Calculated properties

| formula | space group | method | result |
|---|---|---|---|
| tetragonal Sc2HfGa | P4/mmm, #123 | PBEsol | second-order elastic constant C13 71.31 GPa; second-order elastic constant C33 111.1 GPa; second-order elastic constant C44 83.89 GPa; unscreened plasma energy averaged over polarisation directions 3.746 eV; in-plane Drude plasma frequency 4.102 eV; c-axis Drude plasma frequency 2.908 eV |
| hexagonal RbCuTe | P63/mmc, #194 | PBEsol | second-order elastic constant C13 11.75 GPa; second-order elastic constant C33 40.17 GPa; second-order elastic constant C44 13.98 GPa; polycrystalline Poisson's ratio ν (Hill average) 0.251; isotropic aggregate VP 3.384 km/s; polycrystalline shear wave velocity 1.950 km/s |
| B2NP | P-4m2 | PBEsol | second-order elastic constant C13 126.2 GPa; second-order elastic constant C33 477.6 GPa; second-order elastic constant C44 238.7 GPa; polycrystalline Poisson's ratio ν (Hill average) 0.157; empirical Vickers hardness estimate 31.95 GPa; isotropic aggregate VP 12.66 km/s |
| tetragonal MoVIr2 | P4/mmm, #123 | PBEsol | second-order elastic constant C13 245.2 GPa; second-order elastic constant C33 478.4 GPa; second-order elastic constant C44 198.0 GPa; unscreened plasma energy averaged over polarisation directions 7.245 eV; in-plane Drude plasma frequency 7.689 eV; c-axis Drude plasma frequency 6.262 eV |
| tetragonal VPd2Cu | P4/mmm, #123 | PBEsol | second-order elastic constant C13 161.3 GPa; second-order elastic constant C33 265.1 GPa; second-order elastic constant C44 108.9 GPa; polycrystalline Poisson's ratio ν (Hill average) 0.325; isotropic aggregate VP 5.472 km/s; polycrystalline shear wave velocity 2.784 km/s |
| La2SSeH2 | P-3m1 | vdW-DF3-opt2 | second-order elastic constant C13 45.77 GPa; second-order elastic constant C33 126.7 GPa; second-order elastic constant C44 56.45 GPa; polycrystalline Poisson's ratio ν (Hill average) 0.221; isotropic aggregate VP 5.115 km/s; polycrystalline shear wave velocity 3.062 km/s |
| rhombohedral ordered Hf0.5Zr0.5RhAs | R3m, #160 | PBEsol | second-order elastic constant C13 115.8 GPa; second-order elastic constant C33 264.6 GPa; second-order elastic constant C44 56.63 GPa; polycrystalline Poisson's ratio ν (Hill average) 0.333; isotropic aggregate VP 5.121 km/s; polycrystalline shear wave velocity 2.566 km/s |
| SrSWO6 | P3 | PBEsol | second-order elastic constant C13 34.19 GPa; second-order elastic constant C33 51.50 GPa; second-order elastic constant C44 30.54 GPa; polycrystalline Poisson's ratio ν (Hill average) 0.320; isotropic aggregate VP 3.841 km/s; polycrystalline shear wave velocity 1.977 km/s |
| tetragonal Sc2PSe | P4/mmm, #123 | r²SCAN | second-order elastic constant C13 31.33 GPa; second-order elastic constant C33 231.8 GPa; second-order elastic constant C44 51.35 GPa; polycrystalline Poisson's ratio ν (Hill average) 0.224; isotropic aggregate VP 6.606 km/s; polycrystalline shear wave velocity 3.938 km/s |
| LaSb2O4Br | P4/mmm | PBEsol | second-order elastic constant C13 33.54 GPa; second-order elastic constant C33 85.65 GPa; second-order elastic constant C44 20.36 GPa; polycrystalline Poisson's ratio ν (Hill average) 0.282; isotropic aggregate VP 4.348 km/s; polycrystalline shear wave velocity 2.394 km/s |
| tetragonal Y2CuSn | P4/mmm, #123 | PBEsol | second-order elastic constant C13 66.15 GPa; second-order elastic constant C33 91.92 GPa; second-order elastic constant C44 44.43 GPa; unscreened plasma energy averaged over polarisation directions 3.486 eV; in-plane Drude plasma frequency 3.623 eV; c-axis Drude plasma frequency 3.194 eV |
| tetragonal Ba2ZnAl | P4/mmm, #123 | HSE06 | second-order elastic constant C13 14.58 GPa; second-order elastic constant C33 37.53 GPa; second-order elastic constant C44 21.35 GPa; polycrystalline Poisson's ratio ν (Hill average) 0.202; isotropic aggregate VP 3.212 km/s; polycrystalline shear wave velocity 1.964 km/s |
| tetragonal KLi2BN2 | I4/mmm, #139 | PBEsol | second-order elastic constant C13 36.03 GPa; second-order elastic constant C33 99.96 GPa; second-order elastic constant C44 18.31 GPa; polycrystalline Poisson's ratio ν (Hill average) 0.289; isotropic aggregate VP 6.657 km/s; polycrystalline shear wave velocity 3.625 km/s |
| rhombohedral GeSi6C7 | R3m, #160 | PBEsol | second-order elastic constant C13 59.11 GPa; second-order elastic constant C33 529.2 GPa; second-order elastic constant C44 154.5 GPa; polycrystalline Poisson's ratio ν (Hill average) 0.174; empirical Vickers hardness estimate 27.20 GPa; isotropic aggregate VP 11.18 km/s |
| rhombohedral Zr2N | R-3m, #166 | PBEsol | second-order elastic constant C13 88.97 GPa; second-order elastic constant C33 272.4 GPa; second-order elastic constant C44 14.23 GPa; polycrystalline Poisson's ratio ν (Hill average) 0.398; isotropic aggregate VP 5.436 km/s; polycrystalline shear wave velocity 2.235 km/s |
| LiSrSb | P4/nmm | HISS+SOC | second-order elastic constant C13 23.83 GPa; second-order elastic constant C33 47.64 GPa; second-order elastic constant C44 28.71 GPa; polycrystalline Poisson's ratio ν (Hill average) 0.206; isotropic aggregate VP 4.049 km/s; polycrystalline shear wave velocity 2.464 km/s |
| tetragonal AuAgCu | I4mm, #107 | PBEsol | second-order elastic constant C13 142.8 GPa; second-order elastic constant C33 159.2 GPa; second-order elastic constant C44 64.90 GPa; unscreened plasma energy averaged over polarisation directions 8.277 eV; in-plane Drude plasma frequency 8.364 eV; c-axis Drude plasma frequency 8.100 eV |
| RbMgP | P4/nmm | PBEsol | second-order elastic constant C13 15.94 GPa; second-order elastic constant C33 35.60 GPa; second-order elastic constant C44 13.80 GPa; polycrystalline Poisson's ratio ν (Hill average) 0.217; isotropic aggregate VP 4.271 km/s; polycrystalline shear wave velocity 2.567 km/s |
| rhombohedral Ga3VO7 | R3m, #160 | PBEsol | second-order elastic constant C13 117.5 GPa; second-order elastic constant C33 234.3 GPa; second-order elastic constant C44 58.04 GPa; polycrystalline Poisson's ratio ν (Hill average) 0.336; isotropic aggregate VP 6.713 km/s; polycrystalline shear wave velocity 3.333 km/s |
| trigonal Ti2V3S4Se6 | P3m1, #156 | rVV10 | second-order elastic constant C13 17.44 GPa; second-order elastic constant C33 45.74 GPa; second-order elastic constant C44 13.84 GPa; maximum local spin moment 1.049 μB; polycrystalline Poisson's ratio ν (Hill average) 0.242 |
| tetragonal Ti2AgCu | P4mm, #99 | HSE06 | second-order elastic constant C13 110.9 GPa; second-order elastic constant C33 165.1 GPa; second-order elastic constant C44 82.01 GPa; polycrystalline Poisson's ratio ν (Hill average) 0.303; isotropic aggregate VP 5.454 km/s; polycrystalline shear wave velocity 2.897 km/s |
| trigonal FrAu3S2 | P-3m1, #164 | PBEsol | second-order elastic constant C13 8.76 GPa; second-order elastic constant C33 9.95 GPa; second-order elastic constant C44 7.68 GPa; polycrystalline Poisson's ratio ν (Hill average) 0.300; isotropic aggregate VP 1.484 km/s; polycrystalline shear wave velocity 0.793 km/s |
| rhombohedral SrIrGe2 | R-3m, #166 | LDA | second-order elastic constant C13 56.94 GPa; second-order elastic constant C33 97.54 GPa; second-order elastic constant C44 52.07 GPa; polycrystalline Poisson's ratio ν (Hill average) 0.338; isotropic aggregate VP 3.943 km/s; polycrystalline shear wave velocity 1.950 km/s |
| tetragonal MgY2Cu | P4mm, #99 | PBEsol | second-order elastic constant C13 41.04 GPa; second-order elastic constant C33 71.05 GPa; second-order elastic constant C44 28.71 GPa; unscreened plasma energy averaged over polarisation directions 4.148 eV; in-plane Drude plasma frequency 4.172 eV; c-axis Drude plasma frequency 4.101 eV |
| rhombohedral Sc2PO | R-3m, #166 | HSE06 | second-order elastic constant C13 82.72 GPa; second-order elastic constant C33 236.4 GPa; second-order elastic constant C44 99.86 GPa; polycrystalline Poisson's ratio ν (Hill average) 0.254; isotropic aggregate VP 7.749 km/s; polycrystalline shear wave velocity 4.451 km/s |
| tetragonal CsKS | P4/nmm, #129 | PBEsol | second-order elastic constant C13 14.67 GPa; second-order elastic constant C33 32.72 GPa; second-order elastic constant C44 6.21 GPa; polycrystalline Poisson's ratio ν (Hill average) 0.314; isotropic aggregate VP 2.953 km/s; polycrystalline shear wave velocity 1.536 km/s |
| tetragonal ordered In0.6Al0.4P | I-4m2, #119 | PBEsol | second-order elastic constant C13 58.32 GPa; second-order elastic constant C33 104.3 GPa; second-order elastic constant C44 47.96 GPa; polycrystalline Poisson's ratio ν (Hill average) 0.288; empirical Vickers hardness estimate 5.543 GPa; isotropic aggregate VP 5.594 km/s |
| tetragonal IrCu | I41/amd, #141 | PBEsol | second-order elastic constant C13 229.6 GPa; second-order elastic constant C33 396.2 GPa; second-order elastic constant C44 136.8 GPa; unscreened plasma energy averaged over polarisation directions 4.745 eV; in-plane Drude plasma frequency 4.993 eV; c-axis Drude plasma frequency 4.206 eV |
| trigonal Ba2ZnH6 | P-3m1, #164 | PBEsol | second-order elastic constant C13 20.42 GPa; second-order elastic constant C33 78.85 GPa; second-order elastic constant C44 31.45 GPa; polycrystalline Poisson's ratio ν (Hill average) 0.197; isotropic aggregate VP 4.286 km/s; polycrystalline shear wave velocity 2.634 km/s |
| hexagonal Mo2Co3Pt | P-6m2, #187 | PBEsol | second-order elastic constant C13 154.5 GPa; second-order elastic constant C33 454.5 GPa; second-order elastic constant C44 92.55 GPa; maximum local spin moment 1.043 μB; polycrystalline Poisson's ratio ν (Hill average) 0.340; isotropic aggregate VP 5.559 km/s |
| tetragonal AuGaSiSe4 | I-4, #82 | PBEsol | second-order elastic constant C13 35.10 GPa; second-order elastic constant C33 59.61 GPa; second-order elastic constant C44 26.71 GPa; polycrystalline Poisson's ratio ν (Hill average) 0.290; isotropic aggregate VP 3.309 km/s; polycrystalline shear wave velocity 1.799 km/s |
| MgZn7S4Se4 | P3m1 | PBEsol | second-order elastic constant C13 41.04 GPa; second-order elastic constant C33 126.9 GPa; second-order elastic constant C44 23.04 GPa; polycrystalline Poisson's ratio ν (Hill average) 0.317; isotropic aggregate VP 4.824 km/s; polycrystalline shear wave velocity 2.496 km/s |